DFT results

1. zinc-blende InP (F-43m), Cr on In's site, net spin 3 μB at charge 0 and 4 μB at charge -1: HISS + one-dimensional multiphonon theory with HSE06 coupling (remark: from an extrapolated curve; other routes probably dominate; such values missed their lab check badly, and real capture can be far faster) direct multiphonon-emission cross section for valence-band hole capture at 300 K, q = -1 1.9e-17 cm²
2. monoclinic zirconium(IV) oxide, Ni_Zr defect, total magnetic moment 1 μB for q = +1 and 2 μB for q = 0: r2SCAN + one-dimensional multiphonon theory with HSE06 coupling (remark: the same atoms are lower as another defect; the spin is unsure; a lower electronic state was found; the host also self-traps holes; such values missed their lab check badly, and real capture can be far faster) direct multiphonon-emission cross section for valence-band hole capture at 300 K, q = 0 4.3e-16 cm²
3. hafnium zirconate (Pc), V_O–V_O, two O sites: 2 Hf + 1 Zr at d̄ = 2.11 Å, and 2 Hf + 2 Zr at d̄ = 2.19 Å, M = 0 μB (q = +2), 1 μB (q = +1): DD-r2SCAN + one-dimensional multiphonon theory with HSE06 coupling (remark: a lower electronic state was found; from an extrapolated curve; such values missed their lab check badly, and real capture can be far faster) direct multiphonon electron capture cross-section at 300 K, charge state +2 1.2e-15 cm²
4. elemental silicon, Au_Si–Bi_Si, net magnetization 3 μB (q = +1), 2 μB (q = 0), metastable geometry for q = 0: DD-r2SCAN + one-dimensional multiphonon theory with HSE06 coupling (remark: the spin is unsure; such values missed their lab check badly, and real capture can be far faster) direct multiphonon-emission cross section for valence-band hole capture at 300 K, q = 0 2.6e-15 cm²